Simulation summary

Task: estimate the RPBE//r2SCAN+rVV10 result for the etch step (*Si)3SiH + HF(g) + NH3(g) → (*Si)3SiF + H2(g) + NH3(g) (HF replacing H, with NH3 as the proton's relay) on Si(111):H with one H per top Si (1.15 nm² surface cell) (remark: not checked against measurements).
Answer: joint adsorption energy of both molecules prior to reaction, with negative values for bound states -0.36 eV, ΔE_rxn (separated reactants → separated products) -0.85 eV, energy of the adsorbed products relative to the separated reactants, before desorption -0.85 eV and total desorption energy of both volatile products 0.01 eV

Q: What does ωB97M-V//r2SCAN+rVV10 with a CCSD(T) cluster correction give for the etch step (*O)3Si(OH) + HF(g) + H2O(g) → (*O)3SiF + H2O(g) + H2O(g) (HF replacing OH, with H2O as the proton's relay) on amorphous SiO2 with 4.1 OH per nm² (at a site where one Si atom starts bonded to O at 1.59, O at 1.61, O at 1.64, O at 1.65 Å, 1.45 nm² cell) (remark: not checked against measurements; one patch of a glass that a learned potential made; one site of one small amorphous model; the surface is metastable, as it has a lower form)?
A: The joint adsorption energy of both molecules prior to reaction, with negative values for bound states is -1.16 eV, the ΔE_rxn (separated reactants → separated products) is -0.30 eV, the energy of the adsorbed products relative to the separated reactants, before desorption is -0.89 eV and the total desorption energy of both volatile products is 0.60 eV.

Q: What does r2SCAN+rVV10 give for the etch step (*N)SiF3 + H2O(g) + H2O(g) → *NH + H2O(g) + SiF3(OH)(g) (H2O breaking the last Si-N back bond, with a second H2O as the proton's relay; once the site has reacted with 2 HF; the site also has a dative bond) on Si₃N₄(0001) (β phase) covered by NH₂ at 6.0 per nm² and NH at 6.0 per nm² (1.50 nm² surface cell) (remark: not checked against measurements; the reference surface relaxed to a lower form)?
A: The joint adsorption energy of both molecules prior to reaction, with negative values for bound states is -1.19 eV.

Q: What does RPBE//r2SCAN+rVV10 give for the etch step (*Ge)2(*SiH)GeF + HF(g) + H2O(g) → (*Ge)2GeF2 + *SiH2 + H2O(g) (HF breaking the Ge-Si dimer bond, with H2O as the proton's relay) on Si0.5Ge0.5(100)-(2×1), with one H on each dimer atom (1.22 nm² cell) (remark: not checked against measurements; one random arrangement of the alloy)?
A: The joint adsorption energy of both molecules prior to reaction, with negative values for bound states is -0.42 eV, the ΔE_rxn (separated reactants → separated products) is -0.28 eV, the energy of the adsorbed products relative to the separated reactants, before desorption is -0.26 eV and the energy change on desorption of the gaseous product is -0.02 eV.

Q: What does r2SCAN+rVV10 give for the etch step *AlF + *N + HF(g) + H2O(g) → *AlF-F + *N-H + H2O(g) (HF splitting its H-F bond over AlF and N, with H2O as the proton's relay) on AlN(101̄0) with each surface Al terminated by one F and each surface N by one H (0.93 nm² surface cell) (remark: not checked against measurements)?
A: The simultaneous adsorption energy of both reactant molecules (below zero when bound) is -1.27 eV, the ΔE (separated reactants → separated products) is 1.37 eV, the ΔE on going from isolated reactants to isolated products at the preferred site among those tested is -0.03 eV and the reaction energy ΔEr (free reactants to adsorbed products, desorption excluded) is 0.64 eV.

Task: estimate the r2SCAN+rVV10 result for the etch step *AlCl + *O + HF(g) + HF(g) → *AlCl-F + *O-H + HF(g) (HF splitting its H-F bond over AlCl and O, with a second HF as the proton's relay) on chlorinated α-Al₂O₃(0001) surface with 5.1 terminal Cl/nm² and 5.1 bridging OH/nm² (1.37 nm² surface cell) (remark: not checked against measurements).
Answer: simultaneous adsorption energy of both reactant molecules (below zero when bound) -0.98 eV, ΔE (separated reactants → separated products) -0.63 eV, ΔE on going from isolated reactants to isolated products at the preferred site among those tested -0.75 eV, reaction energy ΔEr (free reactants to adsorbed products, desorption excluded) -1.20 eV and E_des of the gaseous product 0.57 eV

Task: estimate the r2SCAN+rVV10 result for the etch step (*Ge)SiI3 + HF(g) + H2O(g) → *GeH + H2O(g) + SiI3F(g) (HF breaking the last Si-Ge back bond, with H2O as the proton's relay) on H/Ge(111) at a coverage of one H on every top-layer Ge atom (1.25 nm² surface cell) (remark: not checked against measurements).
Answer: simultaneous adsorption energy of both reactant molecules (below zero when bound) -0.85 eV, ΔE (separated reactants → separated products) -0.67 eV, reaction energy ΔEr (free reactants to adsorbed products, desorption excluded) -1.20 eV and energy cost of releasing both volatile products from the surface into the gas phase 0.53 eV